{"compound": "CsPTeO6", "space_group": "P312, #149", "method": "r2SCAN+rVV10", "shear modulus of elasticity [GPa]": 36, "modulus of elasticity [GPa]": 92}
{"compound": "V3PS3", "space_group": "P6_3/m, #176", "method": "DFT (r2SCAN)", "maximum magnetic moment on an individual atom [μB]": 1.07, "saturation magnetic polarisation Js [T]": 0.00, "magnitude of the spin polarization at the Fermi level [%]": 0.0, "lowest energy among non-FM spin configurations, referenced to FM [meV per magnetic atom]": -74}
{"compound": "ThRu2", "space_group": "Fd-3m", "method": "DFT (r2SCAN)", "remark": "the magnetic order is undecided", "maximum magnetic moment on an individual atom [μB]": 0.24, "magnitude of the spin polarization at the Fermi level [%]": 48}
{"compound": "Li2Fe3Ni9Si4P3", "space_group": "P-6, #174", "method": "DFT (r2SCAN)", "mass per unit volume [g/cm³]": 6.14, "cohesive energy [eV per atom]": 4.70, "Fermi-level density of states [per eV per atom]": 0.351}
{"compound": "Ti2Ga2Al3Ge", "space_group": "C222", "method": "DFT (r2SCAN)", "bulk modulus K [GPa]": 118}
{"compound": "Na2CoO3", "space_group": "Cc, #9", "method": "DFT (r2SCAN)", "mass per unit volume [g/cm³]": 3.71, "formation energy with respect to competing phases [meV atom⁻¹]": 29, "cohesive energy [eV per atom]": 4.01}
{"compound": "Co2(PO4)(OH)", "space_group": "Cc, #9", "method": "DFT (r2SCAN)", "computed band gap [eV]": 1.4}
{"compound": "Cs4EuMgTe4", "space_group": "I222, #23", "method": "DFT-PBE", "mass per unit volume [g/cm³]": 4.06, "formation energy with respect to competing phases [meV atom⁻¹]": -22, "cohesive energy [eV per atom]": 2.76}
{"compound": "Sc2MnH6", "space_group": "Fm-3m, #225", "method": "DFT (r2SCAN)", "volume per atom [A^3/atom]": 8}
{"compound": "BaHgO2", "space_group": "R-3m, #166", "method": "DFT (r2SCAN)", "mass per unit volume [g/cm³]": 6.44, "formation energy with respect to competing phases [meV atom⁻¹]": -171, "cohesive energy [eV per atom]": 3.82}
{"compound": "MnFe2V3O12", "space_group": "Cc, #9", "method": "r2SCAN+U", "volume per atom [A^3/atom]": 10}
{"compound": "TaMoCl7", "space_group": "P4_2/mmc, #131", "method": "r2SCAN+U", "net magnetization [μB per atom]": 0.0}
{"compound": "RbZr3I4Br2", "space_group": "P-1, #2", "method": "r2SCAN+D3", "formation energy [eV per atom]": -1.2}
{"compound": "Ca2(CN2)F2", "space_group": "P-3m1, #164", "method": "DFT (r2SCAN)", "volume per atom [A^3/atom]": 14}
{"compound": "TlCl2", "space_group": "I-42m", "method": "hybrid DFT (HSE06)", "computed direct gap Eg^dir [eV]": 3.45}
{"compound": "LiMgN", "space_group": "P3m1", "method": "DFT (r2SCAN)", "mass per unit volume [g/cm³]": 2.42, "formation energy with respect to competing phases [meV atom⁻¹]": 29, "cohesive energy [eV per atom]": 3.44, "experiment": "LiMgN (antifluorite type): density 2.41 g/cm³"}
{"compound": "La2TaSbO8", "space_group": "P-1", "method": "hybrid DFT (HSE06)", "formation energy [eV per atom]": -2.8}
{"compound": "NaNbO2", "space_group": "P6_3/mmc, #194", "method": "hybrid DFT (HSE06)", "computed direct gap Eg^dir [eV]": 2.41}
{"compound": "Mg3MoO6", "space_group": "R3", "method": "DFT (r2SCAN)", "mass per unit volume [g/cm³]": 4.20, "formation energy with respect to competing phases [meV atom⁻¹]": 44, "cohesive energy [eV per atom]": 5.42}
{"compound": "La5MgPdSi3", "space_group": "Imm2, #44", "system": "non-spin-polarized", "method": "DFT (r2SCAN)", "volume per atom [A^3/atom]": 27}
{"compound": "LaRu2B6", "space_group": "Immm, #71", "method": "DFT-PBE", "formation energy [eV per atom]": -0.4}
{"compound": "MoO3", "space_group": "P-1, #2", "system": "non-spin-polarized", "method": "r2SCAN+rVV10", "shear modulus of elasticity [GPa]": 38, "modulus of elasticity [GPa]": 91.9}
{"compound": "TaNiB2", "space_group": "Pnma, #62", "method": "DFT (r2SCAN)", "mismatch between the occupied Ni d states and those of Pd [eV]": 0.40}
{"compound": "KAgSe", "space_group": "P-6m2, #187", "method": "r2SCAN+rVV10", "net magnetization [μB per atom]": 0.0}
{"compound": "YCoGa5", "space_group": "P4/mmm, #123", "system": "compare: unasked", "method": "DFT-PBE", "volume per atom (PBE) [A^3/atom]": 17.47, "PBE formation energy [eV per atom]": -0.464}
{"compound": "NaAs2F7", "space_group": "Imm2, #44", "method": "r2SCAN, on the structure from r2SCAN+rVV10, of the electrons alone, at long wavelengths", "refractive index from the r2SCAN meta-GGA": 1.558, "birefringence calculated with r²SCAN": 0.133}
{"compound": "YRu2B2", "space_group": "Fddd, #70", "method": "DFT (r2SCAN)", "volume per atom [A^3/atom]": 14}
{"compound": "NbNiB2", "space_group": "Pnma, #62", "system": "non-spin-polarized", "method": "DFT (r2SCAN)", "formation energy [eV per atom]": -0.7}
{"compound": "Ni2MnTeO6", "space_group": "R3, #146", "method": "r2SCAN+U", "maximum magnetic moment on an individual atom [μB]": 4.16, "saturation magnetic polarisation Js [T]": 0.54, "lowest energy among non-FM spin configurations, referenced to FM [meV per magnetic atom]": -13}
{"compound": "BePO3F", "space_group": "P1", "method": "DFT (r2SCAN)", "net magnetization [μB per atom]": 0.0}
{"compound": "MnRhSi", "space_group": "Ima2", "method": "DFT (r2SCAN)", "maximum magnetic moment on an individual atom [μB]": 3.76, "saturation magnetic polarisation Js [T]": 1.11, "magnitude of the spin polarization at the Fermi level [%]": 33, "lowest energy among non-FM spin configurations, referenced to FM [meV per magnetic atom]": 44}
{"compound": "PbMg(CO3)2", "space_group": "R-3, #148", "method": "AFQMC on cohesion (with the RPA's size correction)", "atomisation energy per atom calculated with AFQMC [eV per atom]": 5.50, "correlation fraction of the cohesive energy (E_coh^corr/E_coh) [%]": 37}